Calculated properties

Task: estimate the r²SCAN shifted to the HSE06 gap result for SrAg2SiS4 (space group I222).
Answer: n$_a$(589 nm) 2.58, RI at 589 nm (along b) 2.54 and index of refraction along c at a wavelength of 589 nm 2.40

Q: What does DFT-r2SCAN give for MgTa2N3 (space group P63/mcm)?
A: The N(E$_F$) with SOC is 0.002 per eV per atom and the E$_{coh}$ (SOC) is 6.58 eV per atom.

Task: estimate the DFT-HSE06 result for triclinic UCl₃·7H₂O (space group P1̄, #2).
Answer: theoretical direct band gap 2.79 eV

Q: What does r²SCAN+rVV10 give for Cl4 Sb1 Tl1 (space group P2$_1$/c, no. 14)?
A: The avg. Bader vol. (Tl) is 30.0 Å^3, the avg. Bader vol. (Sb) is 22.4 Å^3 and the avg. Bader vol. (Cl) is 29.1 Å^3.

Task: estimate the DFT-r2SCAN result for TlFeS2 (space group C2/m).
Answer: zz component of the Tl electric-field-gradient tensor in its principal axis system 6.03 ×10²¹ V/m², quadrupole asymmetry parameter for thallium 0.91, zz component of the Fe electric-field-gradient tensor in its principal axis system -2.16 ×10²¹ V/m² and quadrupole asymmetry parameter for iron 0.48

Q: What does DFT-r2SCAN give for Pd1 Pt2 Sb1 (space group P4/mmm, no. 123)?
A: The lightness (L*) is 83, the CIE a* is -4, the CIELAB yellow-blue coordinate b* is 2 and the C* is 5.

Task: estimate the DFT-r2SCAN result for Sc4SiTe3 (space group P2/c).
Answer: compression modulus 67 GPa

Task: estimate the r²SCAN+rVV10 result for C$_{12}$H$_{11}$BrN$_2$O (space group P$\bar{1}$, no. 2).
Answer: C–H nearest-neighbor distance 1.08 Å, C–O nearest-neighbor distance 1.23 Å, C–N nearest-neighbor distance 1.32 Å, NN C–C separation 1.37 Å and C–Br nearest-neighbor distance 1.90 Å